Simulation summary

Task: estimate the r2SCAN+U result for Cs₃UI₂Cl₆ (C2/m).
Answer: hole mass (along b) 4.4 m_e, hole mass (along c) 5.6 m_e and hole mass (along a) 33 m_e

Task: estimate the r2SCAN result for HgVTeO₆ (C2/c).
Answer: hole mass (along b) 7.3 m_e, hole mass (at 18° from the normal to the bc plane) 20 m_e and hole mass (at 18° from c) 42 m_e

Q: What does r2SCAN give for Na₂ZnInF₈ (P2/m)?
A: The hole mass (along b) is 11 m_e and the hole mass (at 5° from a) is 48 m_e.

Q: What does r2SCAN+rVV10 give for C₁₂H₂₁F₂NO₃S (P2₁)?
A: The hole mass (along b) is 13 m_e.

Task: estimate the r2SCAN+rVV10 result for RbNpCl₄ (C2/c).
Answer: hole mass (along c) 0.31 m_e

Task: estimate the r2SCAN result for YOF (Pnma).
Answer: hole mass (along b) 1.6 m_e and hole mass (along c) 1.6 m_e

Q: What does r2SCAN give for Na₄DyPu₃S₈ (R-3m)?
A: The hole mass (in the ab plane) is 33 m_e.

Q: What does r2SCAN+U give for BaEr2CoO5 (Immm)?
A: The hole mass (along a) is 2.0 m_e, the hole mass (along c) is 8.9 m_e and the hole mass (along b) is 18 m_e.

Task: estimate the r2SCAN+rVV10 result for Na₃BaSr₂BiSb₂ (Amm2).
Answer: hole mass (along a) 0.23 m_e, hole mass (along b) 1.6 m_e and hole mass (along c) 1.9 m_e

Task: estimate the r2SCAN+rVV10 result for C13H15BrF4N2 (Cc).
Answer: hole mass (along a) 15 m_e, hole mass (along b) 21 m_e and hole mass (normal to the ab plane) 36 m_e

Q: What does r2SCAN give for PrSbO₄ (P2₁/c)?
A: The hole mass (at 14° from [101]) is 4.2 m_e, the hole mass (along b) is 5.2 m_e and the hole mass (at 15° from [10−1]) is 8.4 m_e.

Task: estimate the r2SCAN result for Fr₂GaF₅ (P4/mmm).
Answer: hole mass (in the ab plane) 6.1 m_e and hole mass (along c) 5.0 m_e

Task: estimate the r2SCAN+rVV10 result for Cs₃RbH₄ (I4/mmm).
Answer: hole mass (in the ab plane) 0.76 m_e and hole mass (along c) 1.0 m_e

Task: estimate the r2SCAN+U result for KNi4(PO4)3 (Pnnm).
Answer: hole mass (along c) 0.89 m_e

Task: estimate the r2SCAN+rVV10 result for Cs3GdO3 (C2/m).
Answer: hole mass (at 16° from [101]) 9.2 m_e, hole mass (along b) 11 m_e and hole mass (at 19° from [10−1]) 13 m_e

Q: What does r2SCAN give for AgPH₂Se₄ (P1)?
A: The hole mass (at 5° from c) is 0.84 m_e, the hole mass (at 6° from [1−10]) is 2.0 m_e and the hole mass (at 15° from [111]) is 8.6 m_e.

Q: What does r2SCAN give for RbBe₂RhF₈ (R-3m)?
A: The hole mass (in the ab plane) is 6.7 m_e.

Q: What does r2SCAN+rVV10 give for Rb3SmDy2S6 (C2/m)?
A: The hole mass (along b) is 0.66 m_e, the hole mass (along a) is 0.66 m_e and the hole mass (normal to the ab plane) is 4.3 m_e.

Q: What does r2SCAN+U give for Li₄MnWO₆ (C2)?
A: The hole mass (at 5° from [101]) is 7.4 m_e, the hole mass (along b) is 7.7 m_e and the hole mass (at 6° from [10−1]) is 28 m_e.

Task: estimate the r2SCAN+rVV10 result for C₃₀H₂₆N₄S₄ (P-1).
Answer: hole mass (along [10−1]) 2.5 m_e and hole mass (at 25° from a) 8.4 m_e

Q: What does r2SCAN give for Sm₃ReO₇ (Amm2)?
A: The hole mass (along a) is 1.8 m_e, the hole mass (along b) is 3.4 m_e and the hole mass (along c) is 8.8 m_e.

Q: What does r2SCAN+rVV10 give for AmI₂ (P2₁/c)?
A: The hole mass (along b) is 13 m_e, the hole mass (at 4° from [10−1]) is 13 m_e and the hole mass (at 7° from [101]) is 22 m_e.

Q: What does r2SCAN+rVV10 give for BaAg₂GeSe₃S (P1)?
A: The hole mass (at 12° from the normal to the ab plane) is 0.33 m_e, the hole mass (at 14° from [1−10]) is 0.36 m_e and the hole mass (at 9° from [110]) is 0.67 m_e.

Q: What does r2SCAN give for K₂Mo₂O₇ (P-1)?
A: The hole mass (at 17° from [1−1−1]) is 6.3 m_e, the hole mass (at 18° from [110]) is 36 m_e and the hole mass (at 11° from [1−11]) is 42 m_e.

Task: estimate the r2SCAN+rVV10 result for AlAsS₄ (I222).
Answer: hole mass (along b) 1.7 m_e, hole mass (along a) 1.8 m_e and hole mass (along c) 3.1 m_e

Q: What does r2SCAN give for ZnMoO₄ (P2₁/c)?
A: The hole mass (along b) is 2.0 m_e, the hole mass (at 9° from c) is 2.0 m_e and the hole mass (at 9° from the normal to the bc plane) is 6.4 m_e.

Task: estimate the r2SCAN+rVV10 result for Na₂SrThTe₄ (P2/m).
Answer: hole mass (at 18° from the normal to the bc plane) 0.77 m_e, hole mass (along b) 1.4 m_e and hole mass (at 18° from c) 2.1 m_e

Task: estimate the r2SCAN+rVV10 result for HoAgTe₂ (P-42₁m).
Answer: hole mass (in the ab plane) 0.49 m_e and hole mass (along c) 0.35 m_e

Task: estimate the r2SCAN result for KInZrF₆ (P-31c).
Answer: hole mass (in the ab plane) 3.5 m_e and hole mass (along c) 1.1 m_e

Q: What does r2SCAN give for Ti₂VSe₄ (C2/m)?
A: The hole mass (at 22° from [101]) is 1.0 m_e, the hole mass (along b) is 1.4 m_e and the hole mass (at 21° from [10−1]) is 3.5 m_e.

Task: estimate the r2SCAN+U result for LiCr₂AsO₆ (R3).
Answer: hole mass (in the ab plane) 10 m_e and hole mass (along c) 5.6 m_e

Task: estimate the r2SCAN+U result for MnGa₂MoO₈ (Cmmm).
Answer: hole mass (along a) 1.4 m_e, hole mass (along b) 2.3 m_e and hole mass (along c) 2.7 m_e